amorphous InGaZnO4 of low density (5.53 g/cm³), O atom (bonded to 2 In and 1 Ga; 1.94 Å from the defect) at interstitial H (charge -1; as a hydroxyl; nearest metals In at 2.6 Å, In at 2.7 Å, In at 2.9 Å, Ga at 3.1 Å and In at 3.3 Å) / r2SCAN meta-GGA (remark: not checked against measurements; a learned potential made the glass; metals trap two of the electrons, and in HSE06 such forms are almost never as stable as charge +1; without the cell's charged background, about 0.2 eV higher per unit of positive charge; with the core hole its sign may differ) / initial-state O 1s binding-energy shift (relative to its element's mean in the defect-free film): -0.15 eV / initial-state O 1s binding-energy shift (relative to the same atom without the defect): 0.26 eV